Task: estimate the PBE result for Ge$_2$Si$_3$ (R3m) ((0001) in-plane biaxial strain of +1.2%).
Answer: ε$_⊥$ (normal to the (0001) plane) -0.427 %

Q: What does PBE+U give for CoCd$_4$O$_5$ (C2/m)?
A: The total magnetic moment per atom is 0.00 μB/atom.

Q: What does LDA give for cubic CsTlCl3 (Fm-3m) (+3% uniaxial strain along [111])?
A: The atomic volume is 31.7 A^3/atom.

Task: estimate the PBE result for zinc-blende aluminium phosphide (F-43m).
Answer: G$_{VRH}$ 47.38 GPa, Hill-averaged Young's modulus 119.1 GPa, stiffness matrix element C11 124.9 GPa, stiffness matrix element C12 60.26 GPa and stiffness matrix element C44 61.25 GPa

Q: What does r²SCAN+rVV10 give for AlGe$_2$TaO$_6$ (Fm-3m) (remark: doubtful)?
A: The harmonic mean of the directional hole effective masses is 0.435 m_e.

Task: estimate the PBEsol result for Zr$_2$BiKO$_6$ (Amm2) (P = 8 GPa).
Answer: theoretical minimum direct energy gap 4.032 eV

Q: What does MACE-MPA-0 (machine-learned potential) give for SnAuCuAg (F-43m)?
A: The lowest zone-center optical phonon frequency (negative if imaginary) is 78.96 cm^-1.

Q: What does PBEsol give for Bi$_4$CuAu$_3$ (P2/m)?
A: The atomic volume is 24.1 A^3/atom.

Q: What does PBEsol give for Ga$_4$P$_2$SbAs (Cm) (remark: doubtful: the gap is so narrow that the bands may be crossed or inverted)?
A: The theoretical bandgap is 0.06 eV.

Q: What does GLLB-SC give for Ge$_5$SiN$_8$ (F-43m) (remark: doubtful)?
A: The harmonic mean of the directional hole effective masses is 0.803 m_e.

Task: estimate the PBE result for NbTaTi$_2$Si$_2$Ge$_2$ (Pmm2) ((010) in-plane biaxial strain of +1%).
Answer: density of states at the Fermi energy 0.500 states/eV per atom, strain energy 3.278 meV per atom and average in-plane normal stress (+ tensile, − compressive) 3.327 GPa

Task: estimate the PBEsol result for B$_3$NP$_2$ (P3m1) (+1.5% strain applied along the [11-20] axis).
Answer: harmonic mean of the directional hole effective masses 0.350 m_e